## BABF (P6$_3$/m)
r2SCAN results
rms displacement along one axis at 298 K (Ba): 0.088 Å
rms displacement along one axis at 298 K (Al): 0.076 Å
rms displacement along one axis at 298 K (B): 0.078 Å
rms displacement along one axis at 298 K (O): 0.092 Å
rms displacement along one axis at 298 K (F): 0.111 Å

## Sr$_3$Se$_2$S (P-3m1)
HSE06 results
electronic permittivity: 4.52
refractive index: 2.13
birefringence: 0.003
reflectance below the gap: 0.130
electronic polarisability: 22.6 Å³ per formula unit

## CaYAgSe3 (P21/m), electrons
r2SCAN + spin-orbit coupling results
remark: The undoped crystal's own electrons and holes change the coefficient by 10 μV/K or more up to 10¹⁸ per cm³ at 900 K, and the second set's often at heavier doping and lower temperature too. Those values hang on the gap, and on giving electrons and holes the same relaxation time. r2SCAN usually makes a gap too narrow. HSE06 gives these bands a gap of 1.52 eV
Seebeck coefficient at 300 K (doping 1e+18 per cm³): -415 μV/K
Seebeck coefficient at 300 K (doping 1e+19 per cm³): -224 μV/K
Seebeck coefficient at 300 K (doping 1e+20 per cm³): -78 μV/K

## Bi$_3$InSe$_6$ (Cmc2$_1$)
r2SCAN+rVV10 and r2SCAN results
strongest infrared line: 39 cm-1
strongest infrared line's intensity: 844 km/mol
total infrared intensity: 4881 km/mol
highest polar longitudinal frequency: 235 cm-1